[PBEsol+SOC] VMoPtNi (No. 47): calculated VBM–CBM gap = 0.0 eV
[DFT (PBEsol)] Nb2Cu (No. 194): calculated VBM–CBM gap = 0.0 eV
[TASK] Zr2PtS6 (P-3m1): calculated VBM–CBM gap = 1.2 eV
[HSE06 hybrid DFT] Pt2SnGeSe2 (P21), -3% biaxial strain in the (001) plane: calculated VBM–CBM gap = 0.8 eV
[DFT-LDA] Nb4Ge2BC (No. 149): calculated VBM–CBM gap = 0.0 eV
[HSE06 hybrid DFT] Hf3Pt2NiAl3 (No. 189), +1.6% uniaxial strain along [0001]: calculated VBM–CBM gap = 0.0 eV
[r2SCAN+D3(BJ)] SbScSeTe2 (No. 160), on the lattice of SbGaSeTe2: calculated VBM–CBM gap = 0.3 eV
[HSE06 hybrid DFT] BaEu2Cu6Al3 (No. 12), +2.4% biaxial strain in the (010) plane: calculated VBM–CBM gap = 0.0 eV
[HISS] RbCl2 (No. 139): calculated VBM–CBM gap = 5.2 eV
[WC] RbCd2Zn2As3 (P-4m2): calculated VBM–CBM gap = 0.2 eV
[TPSS] GeC (No. 166): calculated VBM–CBM gap = 0.4 eV
[r2SCAN+rVV10] TiMoIr4Ag2 (No. 115): calculated VBM–CBM gap = 0.0 eV
[BEEF-vdW] TiMo2SiN2 (No. 99): calculated VBM–CBM gap = 0.0 eV
[HSE06 hybrid DFT] CsInAs (No. 12): calculated VBM–CBM gap = 1.0 eV
[r2SCANh] ScSbTe3 (No. 36): calculated VBM–CBM gap = 1.2 eV
[r2SCAN meta-GGA] Lu3ScSb4 (No. 221): calculated VBM–CBM gap = 0.0 eV